Calculated properties

At the PBEsol level, CsMgInAs₂ in No. 12 shows a volume of 32 Å³/atom.
At the optPBE-vdW level, the (110) surface of Ta2Ni3 in P4/nmm (8.9 Å film) shows a density of states within about 0.2 eV of the Fermi level of 0.636 states/eV per atom.